Simulation summary

At the r2SCAN+rVV10 level, HfO2 + 6.25 at.% In (cation basis), orthorhombic Pbca, antipolar, with 1.56% of O sites empty to balance the dopant charge (polar-phase (111) in-plane lattice, ε∥ = -2%, this phase in its lowest-energy epitaxial orientation, single quasirandom Hf30In2O63 supercell) (remark: not checked against measurements) shows an energy relative to the polar Pca21 film of -14.6 meV per formula unit.
At the HSE06 on r2SCAN+rVV10 geometries level, P21/c ZrO2 with 6.25% of the cations replaced by Sn (polar-phase (111) in-plane lattice, ε∥ = -2%, this phase in its lowest-energy epitaxial orientation, single quasirandom Zr30Sn2O64 supercell) (remark: not checked against measurements; the monoclinic phase is strongly distorted) shows an energy relative to the polar Pca21 film of -30.8 meV per formula unit.
At the HSE06 on r2SCAN+rVV10 geometries level, polar o-HfO2 co-doped on the cation sublattice with La (6.25%) and Nb (6.25%) (polar-phase (001) in-plane lattice, ε∥ = +2%, this phase in its lowest-energy epitaxial orientation, single quasirandom Hf28La2Nb2O64 supercell) (remark: not checked against measurements) shows an energy relative to the polar Pca21 film of -9.4 meV per formula unit.
At the HSE06 on r2SCAN+rVV10 geometries level, HfO2 with the monoclinic P21/c structure, Sc acceptors on 6.25% of the cation sublattice, O-site vacancies (1.56%) providing charge compensation (polar-phase (111) in-plane lattice, ε∥ = -2%, this phase in its lowest-energy epitaxial orientation, single quasirandom Hf30Sc2O63 supercell) (remark: not checked against measurements; the monoclinic phase is strongly distorted) shows an energy relative to the polar Pca21 film of -26.1 meV per formula unit.
At the r2SCAN+rVV10 level, tetragonal (P42/nmc) Hf0.5Zr0.5O2 with Sc on 12.5% of the cation sites and compensating vacancies on 3.12% of the O sites (clamped to the polar phase's (111) plane at 0% biaxial strain, in its own lowest orientation, one quasi-random Hf14Zr14Sc4O62 cell) (remark: this method missed its lab check) shows an energy relative to the polar Pca21 film of 5.6 meV per formula unit.
According to r2SCAN+rVV10, polar orthorhombic (Pca21) ZrO2 (clamped to the polar phase's (011) plane at +1% biaxial strain, in its own lowest orientation) (remark: not checked against measurements) has an energy relative to the polar Pca21 film of 0.0 meV per formula unit.
According to DFT-PBEsol, Hf0.5Zr0.5O2 with the monoclinic P21/c structure, Mg acceptors on 6.25% of the cation sublattice, O-site vacancies (3.12%) providing charge compensation (polar-phase (111) in-plane lattice, ε∥ = +2%, this phase in its lowest-energy epitaxial orientation, single quasirandom Hf15Zr15Mg2O62 supercell) (remark: not checked against measurements) has an energy relative to the polar Pca21 film of -5.5 meV per formula unit.
According to DFT-r2SCAN, HfO2 + 6.25 at.% Y (cation basis), orthorhombic Pbca, antipolar, with 1.56% of O sites empty to balance the dopant charge (polar-phase (111) in-plane lattice, ε∥ = -2%, this phase in its lowest-energy epitaxial orientation, single quasirandom Hf30Y2O63 supercell) (remark: not checked against measurements) has an energy relative to the polar Pca21 film of -13.6 meV per formula unit.